Calculated properties

Within HSE06, a defect pair of substitutional Mg on the In site and substitutional N on the O site in bixbyite diindium trioxide (space group Ia-3, no. 206) (charge +2, spin 1, on the In site with 6 O at a mean 2.19 Å, about C1 symmetry, nucleus: In with 5 O at 2.10 to 2.18 Å and 1 N at 2.51 Å, 2.51 Å from the atom with the most spin) (remark: the isotropic part lacks core polarization) is found to have an isotropic part of the ¹¹⁵In hyperfine interaction of -7.36 MHz and an anisotropic ¹¹⁵In hyperfine interaction constant b (A∥ = a + 2b) of 6.64 MHz.
Within HSE06, P on In's site next to P on In's site in zinc-blende InP (space group F-43m) (charge -1, spin 1/2, about C1 symmetry, nucleus: In with 4 P at 2.54 to 2.66 Å, 4.39 Å from the atom with the most spin) (remark: this charge is never the stable one; the isotropic part lacks core polarization) is found to have an isotropic part of the ¹¹⁵In hyperfine interaction of 276 MHz and an anisotropic ¹¹⁵In hyperfine interaction constant b (A∥ = a + 2b) of 8.25 MHz.